Compound, Space group, System, Theory, Remark, Result
O-Mo(NtBu)2(NMe2)* on amorphous SiO2 (4.1 OH nm⁻²) formed from (tBuN)2(NMe2)2Mo and O-H* by HNMe2 elimination, -, "H2 adsorbed, 1.45 nm² cell", optB88-vdW//r2SCAN+rVV10, not checked against measurements; one patch of a glass that a learned potential made; the slab has a lower form, "molecular adsorption energy, E(surface + molecule) − E(surface) − E(molecule) -0.10 eV"
an intermediate of the gas-phase ligand exchange Rh(CH2CHCH2)3 + AlI3 → Rh(CH2CHCH2)2I + Al(CH2CHCH2)I2, -, "singlet, with both the old and the new bonds", ωB97X-D3(BJ), -, d(Rh–C) for the bond broken by the reaction 2.35 angstrom; Rh-C MBO (bond broken on reaction) 0.73; d(Al–I) for the bond broken by the reaction 2.59 angstrom; Al-I MBO (bond broken on reaction) 0.72; Rh–I distance (bond formed in the reaction) 2.68 angstrom; Mayer bond order of the Rh–I bond formed in the reaction 0.61
the reaction CH3CHC* → CH2CHC* + H* on Si-terminated HfSi(210) (axes b < c < a), -, -, r2SCAN+rVV10//rev-vdW-DF2, the same calculation in rev-vdW-DF2 missed its lab check, activation energy from the adsorbed reactant 0.59 eV
pair of neutral Mg and Cl atoms in vacuum, -, "lowest electronic state found, positive if the Cl end is positive", scalar-relativistic r2SCAN, -, dipole moment at a separation of 0.4 Å -1.09 D; dipole moment at a separation of 0.45 Å -0.80 D; dipole moment at a separation of 0.5 Å 0.05 D; dipole moment at a separation of 0.6 Å -0.07 D; dipole moment at a separation of 0.7 Å 0.31 D; dipole moment at a separation of 0.8 Å 0.84 D
B2 TiRu, Pm-3m, r2SCAN structure, HSE06, -, ρλ at constant λ 21.8 ×10⁻¹⁶ Ω m²
gas-phase reaction Ba(OMe)2 → Ba(OMe) + OMe, -, -, a collision-limit estimate on ωB97M-V//PBE0-D3(BJ), not checked against measurements, log10 of an upper bound on the high-pressure rate constant in s⁻¹ at 200 °C -26.7; log10 of an upper bound on the high-pressure rate constant in s⁻¹ at 300 °C -19.2; log10 of an upper bound on the high-pressure rate constant in s⁻¹ at 400 °C -13.9
unmodified ruthenium (0001), -, "ordered monolayer of the amine C6H7N (R-NH2 → RNH2*, R = phenyl), 3.97 molecules per nm², 2 per cell", BEEF-vdW on rev-vdW-DF2 geometries, not checked against measurements, monolayer formation energy per molecule from the uncoated substrate and the vapor (negative values favorable) -0.70 eV; substrate workfunction (WF) before SAM deposition 5.23 eV
cyclo[CH2CH2CH2CH2CHCH]* → cyclo[CH2CH2CH2CHCHCH]* + H* on Si-terminated C54-TiSi2(111), -, -, harmonic transition-state theory on RPBE//rev-vdW-DF2, "the reactant is unbound in this method, so this means little", log₁₀ of the forward rate constant k_f (s⁻¹) at 200 °C 4.5; log₁₀ of the forward rate constant k_f (s⁻¹) at 300 °C 6.2; log₁₀ of the forward rate constant k_f (s⁻¹) at 400 °C 7.3
clean (010)-oriented β-Ga2O3 slab, -, "ligand transfer O* + CCl4 → O-CCl3* + Cl*, which hands Cl to a top Ga atom (originally bonded to 3 O), 1.37 nm² cell", transition-state theory on r2SCAN+rVV10, "not checked against measurements; its electronic state is in doubt; the path was followed in a higher electronic state; the surface is metastable, as it has a lower form", log10 of the first-order rate constant in s⁻¹ for reaction of the adsorbed reactant at 150 °C 7.8; log10 of the first-order rate constant in s⁻¹ for reaction of the adsorbed reactant at 250 °C 8.8; log10 of the first-order rate constant in s⁻¹ for reaction of the adsorbed reactant at 350 °C 9.4
Ni2Si (012) surface, "Pnma, orthorhombic", "outer planes as cut: Ni/Ni/Si/Si at depths of 0.0/0.1/0.3/0.5 Å, axes: 5.0 × 3.7 × 7.0 Å", rev-vdW-DF2, not checked against measurements, surface formation energy 2.20 J/m^2
SrSnO3 crystallized in a perovskite lattice, -, "(111) film at 0% biaxial strain, space group Pnma, pseudocubic axes a ≤ b ≤ c, single domain at 0 K and fixed strain", PBEsol, not checked against measurements, minimum eigenvalue of the total (electronic + ionic) dielectric tensor 15.8; middle eigenvalue of ε_static 17.7; static relative permittivity ε_r (maximum principal value) 18.0
gas-phase reaction e + CHF2CH2 → CH2⁺ + CHF2 + 2e, -, "parent molecule: 2,2-difluoroethyl radical", CCSD(T)//ωB97X-D3(BJ), not checked against measurements, thermochemical threshold at 0 K 14.70 eV
quartz-type GeO2, -, "aluminum at the germanium position, in its lowest form at each charge", HSE06, not checked against measurements, "V_rel (q = +1, E_F = VBM) 4.2 Å^3; trace of the relaxation volume tensor for q = +1, E_F at the CBM 13.1 Å^3"
gas-phase dissociation HfF4(NMe3)⁺ (in loosely held pieces) → HfF3(NMe3)⁺ + F, -, -, ωB97M-V//ωB97X-D3(BJ), not checked against measurements, fragmentation energy at 0 K 3.62 eV
tetragonal (P42/nmc) HfO2 with Co on 6.25% of the cation sites and compensating vacancies on 3.12% of the O sites, -, "stress-free, one quasi-random Hf30Co2O62 cell", HSE06, "not checked against measurements; the tetragonal cell is distorted, and is tetragonal only on average", ε_∞ (mean) 4.37
GaInO4Zn, "P2/m, monoclinic", "vacancy–nitrogen complex (V_{In}–N_{O}), Ga and Zn ordered in rows, charge +2, C1 symmetry, local vibrational mode: the 2nd highest of 3, an asymmetric O-N-O stretch", r2SCAN, "its lab check passed, but had no case like this", harmonic ¹⁴N → ¹⁵N isotope shift for the defect N atom -25.3 1/cm